First-principles data

Compound, Space group, System, Functional, Remark, Defect formation energy [eV]
monoclinic Ge6Si5C, Pm, "neutral Si on the Ge site (Si_Ge) (site 5 of 6), 72-atom cell, from the pure elements", HSE06, doubtful: it includes the strain energy of another functional's geometry, -0.09
tetragonal MgPt2Al, P4/mmm, "neutral Al monovacancy (V_Al), 32-atom cell, from the pure elements", HSE06, doubtful: it includes the strain energy of another functional's geometry, 2.15
hexagonal CaYPd6, P-6m2, "neutral Y monovacancy (V_Y), 48-atom cell, from the pure elements", r2SCAN, -, 5.52
monoclinic In6PAs2Sb3, Cm, "neutral As monovacancy (V_As) (site 2 of 2), 24-atom cell, from the pure elements", r2SCAN, -, 2.50
cubic NaLuRuH6, F-43m, "neutral Na monovacancy (V_Na), 36-atom cell, from the pure elements", PBEsol, -, 3.50
tetragonal Zn2SnSe4, P-42m, "neutral Se monovacancy (V_Se), 28-atom cell, from the pure elements", r2SCAN, -, 1.81
tetragonal Ca2La4As3N2, I4/mmm, "neutral La monovacancy (V_La), 33-atom cell, from the pure elements", PET-OMAD-S (machine-learned potential), -, 1.82
cubic Mn7Fe, Fm-3m, "neutral Mn monovacancy (V_Mn) (next to 12 Mn), 32-atom cell, Fe-rich", MACE-MPA-0 (machine-learned potential), -, 1.96